{"compound": "O vacancy with added N near the amorphous HfO2/amorphous InGa3Zn2O8 interface", "system": "5.8 Å deep in a-HfO2, measured from interface 1", "method": "hybrid DFT (HSE06)", "remark": "one site in one model; a metastable level; the defect moves or rebonds away from this site; includes a wider rearrangement of the stack; this method missed its lab check", "transition level above valence band of amorphous InGa3Zn2O8 (+3/+2) [eV]": 2.12, "transition level above valence band of amorphous InGa3Zn2O8 (+1/0) [eV]": 2.50}
{"compound": "C on O's site near the interface of amorphous Al2O3 on amorphous InGa3Zn2O8", "system": "1.0 Å into the amorphous InGa3Zn2O8 from interface 1", "method": "HISS", "remark": "one site in one model; one charge is only metastable; the glass itself may hold the carrier; a nearby site is lower; a lower state of another sort isn't counted; includes a wider rearrangement of the stack; an unsure charge correction; the same calculation in HSE06 missed its lab check", "transition level above valence band of amorphous InGa3Zn2O8 (+6/+4) [eV]": 4.06}